Calculated properties

1. monoclinic Cu2Ni3Sn2 (C2/m), -1.5% biaxial strain in the (001) plane: r²SCAN calculated electronic band gap 0.00 eV
2. TaNiGe (P-62m): SevenNet-0 (machine-learned potential) (remark: without LO-TO splitting) ω_max(Γ) 246 1/cm
3. tetragonal Fr2PtH4 (I4/mmm): PET-MAD-S 1.6 (machine-learned potential) min. optical phonon freq. at Γ (imag. as negative) 29.91 1/cm
4. orthorhombic Al4SiO4 (Cmc21): PBEsol formation energy per atom -2.12 eV atom⁻¹
5. SrZnYTaO6 (F-43m): HSE06 formation energy per atom -2.74 eV atom⁻¹
6. monoclinic PtPd2Zn6 (C2/m): PBEsol average volume per atom 13.8 Å³ per atom
7. orthorhombic Li5AgCu (Imm2): PBEsol min. optical phonon freq. at Γ (imag. as negative) 27.68 1/cm
8. orthorhombic BaFe2Ga5 (Immm): SevenNet-l3i5 (machine-learned potential) (remark: doubtful: it relaxed to a cell whose proportions differ from the given one's by over 8%; without LO-TO splitting) ω_max(Γ) 308 1/cm
9. cubic ScHfGa4 (F-43m): MN12-L optical reflectance for 589 nm light 61.42 %, refractive index at 589 nm 4.661, extinction coefficient at 589 nm 4.035, refractive index at 193 nm 0.947, extinction coefficient at 193 nm 2.714
10. hexagonal Mg4IrPdIn2 (P-6m2): MACE-MPA-0 (machine-learned potential) (remark: without LO-TO splitting) ω_max(Γ) 287 1/cm
11. tetragonal TiCu2Pt (P4/mmm): PET-OMat-S (machine-learned potential) compression modulus 151 GPa
12. triclinic In2SnSi3O11 (P1): LDA (remark: doubtful: it includes the strain energy of another functional's geometry) formation energy per atom -2.33 eV atom⁻¹
13. Pt5NiAu4 (P4/mmm): PBEsol average volume per atom 15.3 Å³ per atom
14. YAuSnS3 (Cmcm), -0.75% biaxial strain in the (001) plane: r²SCAN harmonic mean of the directional hole effective masses 0.342 mₑ, E_strained − E_unstrained 0.815 meV per atom, direction-averaged in-plane stress σip (positive for tension) -0.669 GPa
15. cubic Rb3RhH6 (Fm-3m), at 3 GPa: PBEsol+DMFT largest local d moment surviving at long times in the paramagnet 0.000 μ_B, maximum equal-time d-shell moment 1.034 μ_B
16. monoclinic C10H6Tl2F4N4 (C2/m), at 2 GPa: rVV10 (remark: doubtful) harmonic mean of the directional hole effective masses 2.292 mₑ
17. trigonal CdZn2SeTe2 (P3m1), +0.75% uniaxial strain along [11-20]: WC average volume per atom 27.9 Å³ per atom
18. orthorhombic CaHfSe3 (Amm2): r²SCAN energy at which optical absorption first reaches 10 per micrometre 1.804 eV, optical reflectance for 589 nm light 34.19 %, refractive index at 589 nm 3.671, extinction coefficient at 589 nm 0.702, refractive index at 193 nm 2.059, extinction coefficient at 193 nm 1.529
19. orthorhombic HfZr2TiO8 (C222), +3% biaxial strain in the (010) plane: MACE-MPA-0 (machine-learned potential) average volume per atom 14.4 Å³ per atom
20. rhombohedral Sr3Bi2Se4Te2 (R-3m): SevenNet-l3i5+D3(BJ) (machine-learned potential) (remark: without LO-TO splitting) ω_max(Γ) 181 1/cm
21. UAgAl (P63/mmc): PBEsol formation energy per atom 0.07 eV atom⁻¹
22. hexagonal BaHTeI (P63mc): SevenNet-0 (machine-learned potential) isotropic shear modulus μ (Hill approximation) 3.71 GPa, polycrystalline Young's modulus (Hill) 9.99 GPa, elastic stiffness c11 23.20 GPa, elastic stiffness c12 17.23 GPa, elastic stiffness c13 8.07 GPa, elastic stiffness c33 8.07 GPa
23. tetragonal Sc4HfCd5 (P4/mmm): PBEsol (remark: without LO-TO splitting) ω_max(Γ) 199 1/cm
24. orthorhombic In5As3S3 (Pmm2): PBEsol+D3(BJ) (remark: doubtful: the gap is so narrow that the bands may be inverted) effective mass of electrons 0.06 mₑ
25. O3-NaScO2, +6.75% shear strain between [0001] and [1-100]: TPSS energy at which optical absorption first reaches 10 per micrometre 4.868 eV, optical reflectance for 589 nm light 11.63 %, refractive index at 589 nm 2.035, extinction coefficient at 589 nm 0.000, refractive index at 193 nm 2.322, extinction coefficient at 193 nm 0.849
26. cubic CoCu (Pm-3m): optB88-vdW electronic DOS in a window of about ±0.2 eV centered on the Fermi energy 0.968 states/eV per atom, Fermi velocity averaged over the Fermi surface 3.017 10⁵ m/s, spin polarisation near the Fermi level -70.61 %, maximum site-projected spin moment 1.407 μ_B
27. tetragonal K2HgSiTe4 (I-42m), +1.5% uniaxial strain along [001], other dimensions held: mBJ calculated smallest direct gap 1.478 eV
28. tetragonal FeSi5 (I4/mcm), -3% biaxial strain in the (001) plane, other dimensions held: r²SCAN mean nearest-neighbour (NN) spacing 2.324 Å, shortest Si–neighbor distance in the first coordination shell 2.293 Å, distance from Si to its farthest first-shell neighbor 2.660 Å
29. orthorhombic Zn6Hg2S6TeSe (Imm2), +1.6% biaxial strain in the (001) plane: Stillinger-Weber (force field) E_strained − E_unstrained 3.572 meV per atom, direction-averaged in-plane stress σip (positive for tension) 1.573 GPa
30. rhombohedral NiAu2AgIn2 (R3m): PET-OMat-S (machine-learned potential) average volume per atom 21.2 Å³ per atom
31. monoclinic CsK2Ag3C6 (C2/m): optB88-vdW (remark: doubtful: it includes the strain energy of another functional's geometry) formation energy per atom 0.26 eV atom⁻¹
32. tetragonal tungstic oxide (P-421m): r²SCAN (remark: doubtful: it includes the strain energy of another functional's geometry) formation energy per atom -2.31 eV atom⁻¹; vs measured: WO3 (monoclinic, P21/c): formation enthalpy = -842.7 kJ/mol, or -2.184 eV/atom (298 K)